First-principles data

## Pt4Sn (0 0 1) [Imma, No. 74], 22.0 Å slab
PBEsol results
E_surf: 1.8 J m-2

## ordered In0.75Ga0.25Te (11-20) [R-3m, No. 166], 6.4 Å slab
HISS results
remark: doubtful: it includes the strain energy of another functional's geometry
E_surf: 0.3 J m-2

## PtAuBi2 (11-20) [R-3m, No. 166], 6.0 Å slab
PBEsol results
E_surf: 0.7 J m-2

## InGaAl3Sb5 (0 1 0) [Cm, No. 8], 8.8 Å slab
LDA results
remark: doubtful: it includes the strain energy of another functional's geometry
E_surf: 0.7 J m-2

## BaMgAgGa (11-20) [R3m, No. 160], 9.4 Å slab
LDA results
remark: doubtful: it includes the strain energy of another functional's geometry
E_surf: 0.8 J m-2

## SrZn2InGa (1 0 0) [Imm2, No. 44], 8.7 Å slab
r2SCAN results
E_surf: 0.9 J m-2

## TaPd [P4/mmm], (110) surface, 3.9 Å film
PBEsol results
E_surf: 2.5 J m-2

## SrZnBiSb (1 0 0) [I4/mmm, No. 139], 11.2 Å slab
HISS+SOC results
remark: doubtful: it includes the strain energy of another functional's geometry
E_surf: 0.6 J m-2

## barium hexafluorostannate (0 0 1) [Fm-3m, No. 225], 9.1 Å slab
HSE06 results
E_surf: 0.2 J m-2

## Sr2PdCuAs2 (11-20) [P-6m2, No. 187], 8.4 Å slab
r2SCAN+rVV10 results
E_surf: 1.2 J m-2

## Au2In2SnBi (11-20) [R3m, No. 160], 4.6 Å slab
PET-OMat-S (machine-learned potential) results
E_surf: 0.4 J m-2

## MgIn2 (0 0 1) [C2/c, No. 15], 20.6 Å slab
r2SCAN+D3(BJ) results
remark: doubtful: it includes the strain energy of another functional's geometry
E_surf: 0.8 J m-2